First-principles data

formula  symmetry  system  theory  m<sub>e</sub>* [mₑ]
Na<sub>2</sub>La<sub>2</sub>Si<sub>3</sub>O<sub>10</sub>  No. 139  -2.4% biaxial strain in the (001) plane  r2SCAN meta-GGA  1.08